{"compound": "Cl-terminated (1̄11) surface of monoclinic HfO₂ with 9.2 Cl atoms per nm²", "system": "reaction Hf(HCOO)3* + Cl* + HCOOH(g) → Hf(HCOO)4* + HCl(g) at a top Hf atom (originally bonded to 4 O and 3 Cl), cell area 1.31 nm²", "method": "HSE06-D3(BJ)//r²SCAN+rVV10", "remark": "not checked against measurements; includes the strain of a crowded layer; may include a rearrangement of the surface", "ΔE of ligand uptake [eV]": -0.71}
{"compound": "bare α-Al2O3(0001)", "system": "reaction Al* + HCOOH(g) → Al(HCOO)* + H* (on O) at a top Al atom (originally bonded to 3 O), 1.37 nm² cell", "method": "r²SCAN+rVV10", "remark": "not checked against measurements", "ΔE of ligand uptake [eV]": -2.55}
{"compound": "5-fold site of α-AlF₃(011̄2)", "system": "reaction AlH* + F* + SiH4(g) → AlH2* + SiH3F(g) at a top Al atom (originally bonded to 5 F), cell area 1.92 nm²", "method": "r²SCAN+rVV10", "remark": "not checked against measurements; a state may be metastable", "ΔE of ligand uptake [eV]": 1.19}
{"compound": "beta-ZrF₄ (100)", "system": "reaction ZrCl2* + F* + SiCl4(g) → ZrCl3* + SiFCl3(g) at a top Zr atom (originally bonded to 6 F), cell area 1.54 nm²", "method": "ωB97M-V//r²SCAN+rVV10", "remark": "not checked against measurements; a state may be metastable", "ΔE of ligand uptake [eV]": 0.07}